DFT results

When a substitutional Ti impurity at the Hf site in HfO2 [#29] (charge -2, spin 1, about C1 symmetry, nucleus: O with 3 Hf at 2.11 to 2.17 Å and 1 Ti at 2.19 Å, 2.19 Å from the atom with the most spin) is calculated with HSE06 (remark: the electron may be partly the host's own), the ¹⁷O isotropic hyperfine coupling constant is 2.17 MHz, the anisotropic ¹⁷O hyperfine coupling constant b (A∥ = a + 2b) is 0.50 MHz, the ¹⁷O CQ is -1.41 MHz, the ηQ is 0.54, the spin-up minus spin-down electron count in the atom's Voronoi cell is 0.031 electrons and the s-projected spin magnetization within the atom's PAW sphere is -0.001 electrons.